Computed values

Q: What does HSEsol give for YAgSe2 (R-3m)?
A: The magnetization M is 0.00 μB per atom.

Q: What does r²SCAN give for Hg2NiWO6 (P1)?
A: The magnetization M is 0.00 μB per atom.

Q: What does r²SCAN+rVV10 give for Ta2BAs2 (P-3m1)?
A: The magnetization M is 0.00 μB per atom.

Task: estimate the r²SCAN+D4 result for N2S4O4 (P1).
Answer: magnetization M 0.00 μB per atom

Task: estimate the r²SCAN+rVV10 result for Rb3PSe4 (I-43m).
Answer: magnetization M 0.00 μB per atom

Task: estimate the r²SCAN+rVV10 result for Y3SnBr5 (C2/m).
Answer: magnetization M 0.00 μB per atom

Q: What does r²SCAN give for Ca2NH (Fd-3m)?
A: The magnetization M is 0.00 μB per atom.

Q: What does r²SCAN+rVV10 give for CaSn2Se3 (P-3m1)?
A: The magnetization M is 0.00 μB per atom.

Task: estimate the HSE06 result for BaZnSi (P63/mmc).
Answer: magnetization M 0.00 μB per atom

Q: What does r²SCAN give for V3Os2Be2 (Cmm2)?
A: The magnetization M is 0.00 μB per atom.

Task: estimate the r²SCAN+U result for Rb2NiPdF6 (R-3m).
Answer: magnetization M 0.00 μB per atom

Q: What does PBE give for PrSeI (Pnma) (remark: 4f moments left out)?
A: The magnetization M is 0.00 μB per atom.

Q: What does r²SCAN give for Ac2ZrS5 (Pbam)?
A: The magnetization M is 0.00 μB per atom.

Q: What does r²SCAN+rVV10 give for HfWTe (P4/nmm)?
A: The magnetization M is 0.00 μB per atom.

Q: What does r²SCAN give for LiLuGe2O6 (P312)?
A: The magnetization M is 0.00 μB per atom.

Task: estimate the r²SCAN result for LaVSb3 (Pbcm).
Answer: magnetization M 0.00 μB per atom